DFT results

InGaZnO4 in the amorphous phase, Ga atom (bonded to 4 O; 3.40 Å from the defect) at an O vacancy (charge +2; the missing O was bonded to 1 In, 1 Ga and 1 Zn; nearest metals In at 1.7 Å, Zn at 2.1 Å, Zn at 3.0 Å, Ga at 3.1 Å and Ga at 3.4 Å) | r²SCAN (remark: such values missed their lab check; a learned potential made the glass; includes a lasting rearrangement of the glass) | C_Q (e²qQ/h) of ⁷¹Ga: -14.0 MHz | asymmetry parameter η of the electric field gradient tensor: 0.49